DFT results

## reactant complex of the gas-phase reaction CH3C(O)OH + SiH(NH2)3 → H2 + Si(NH2)3(OC(O)(CH3)), singlet; second reactant: a molecular model of a hydride on nitride; surface modeled: silicon nitride
ωB97X-D3(BJ) results
Si–O distance (bond formed in the reaction): 3.79 Å
MBO(Si–O) for the bond formed during the reaction: 0.00

## the second intermediate in the aqueous cleavage of the Si-O bond of Si(OH)3-OSiF3 (a cluster model of SiO2) by water, 3 further explicit waters, in pure water, associative path; at this point: adduct
B3LYP-D4/C-PCM results
distance between the central Si and the leaving O: 1.812 Å

## third transition state in the aqueous cleavage of the Si-O bond of SiH-O at a corner of the cage Si4O6, whose other corners bear H (a cluster model of hydrogen silsesquioxane) by OH⁻, 3 further explicit waters, etchant at 1 mol/L, associative path; at this point: Si-O breaks
B3LYP-D4/C-PCM results
distance between the central Si and the leaving O: 2.186 Å
magnitude of the imaginary frequency ν‡: 158 1/cm

## first intermediate in the aqueous cleavage of the Si-O bond of Si(OH)-O at a corner of the prism Si6O9, on the edge between its two triangles, whose other corners bear H (a cluster model of SiO2) by water (helped by H3PO4), 3 further explicit waters, etchant at 1 mol/L, associative path; at this point: adduct
B3LYP-D4/C-PCM results
distance between the central Si and the leaving O: 1.660 Å

## TS3 for Si–O cleavage by H3PO4 in the SiO2 cluster model SiF3-OSi(OH)F2 in aqueous solution, 3 further explicit waters, etchant at 1 mol/L, associative path; at this point: Si-O breaks and H transfer
B3LYP-D4/C-PCM results
distance between the central Si and the leaving O: 3.213 Å
magnitude of the imaginary frequency ν‡: 46 1/cm

## first transition state in the aqueous cleavage of the Si-O bond of SiF3-OSO2OH (a cluster model of SiO2 in sulfuric acid) by water, 3 further explicit waters, in pure water, associative path; at this point: Si-O forms
B3LYP-D4/C-PCM results
distance between the central Si and the leaving O: 1.612 Å
magnitude of the imaginary frequency ν‡: 39 1/cm
d(Si–O) of the forming bond: 3.370 Å
angle between the incoming and leaving groups at the reaction center: 83 °

## first transition state in the aqueous cleavage of the Si-O bond of Si(OH)3-OTi(OH)3 (a cluster model of a silicate of Ti) by water, 3 further explicit waters, in pure water, associative path; at this point: Si-O forms and H transfer
B3LYP-D4/C-PCM results
distance between the central Si and the leaving O: 1.685 Å
magnitude of the imaginary frequency ν‡: 670 1/cm
d(Si–O) of the forming bond: 1.885 Å
angle between the incoming and leaving groups at the reaction center: 88 °

## second intermediate in the aqueous cleavage of the Si-O bond of Si(OSi(OH)3)F2-OSi(OH)3 (a cluster model of SiO2) by HF, 3 further explicit waters, etchant at 1 mol/L, associative path; at this point: adduct
B3LYP-D4/C-PCM results
distance between the central Si and the leaving O: 1.897 Å

## the third transition state in the aqueous cleavage of the Si-O bond of Si(OSiH3)(OH)2-OSiH3 (a cluster model of SiO2) by NH3, 3 further explicit waters, etchant at 1 mol/L, associative path; at this point: 3 H transfers
B3LYP-D4/C-PCM results
distance between the central Si and the leaving O: 1.811 Å
magnitude of the imaginary frequency ν‡: 591 1/cm

## the first transition state in the aqueous cleavage of the Si-O bond of Si(OSiH3)2Cl-OSiH3 (a cluster model of SiO2) by H3PO4, 3 further explicit waters, etchant at 1 mol/L, associative path; at this point: Si-O forms
B3LYP-D4/C-PCM results
distance between the central Si and the leaving O: 1.613 Å
magnitude of the imaginary frequency ν‡: 125 1/cm
d(Si–O) of the forming bond: 2.262 Å
angle between the incoming and leaving groups at the reaction center: 81 °

## intermediate in the aqueous cleavage of the Si-O bond of SiF2-O in the ring SiF2O(SiH2O) (a cluster model of strained SiO2) by acid hydrolysis with H3O⁺, 3 further explicit waters, etchant at 1 mol/L, associative path; at this point: adduct
B3LYP-D4/C-PCM results
distance between the central Si and the leaving O: 1.841 Å

## second intermediate in the aqueous cleavage of the Si-O bond of Si(OH)2-O in the ring Si(OH)2O(SiH2O)3 (a cluster model of SiO2) by HF, 3 further explicit waters, etchant at 1 mol/L, associative path; at this point: adduct
B3LYP-D4/C-PCM results
distance between the central Si and the leaving O: 1.955 Å
Si–F bond distance (new bond): 1.683 Å
∠(new ligand–central atom–leaving group): 176 °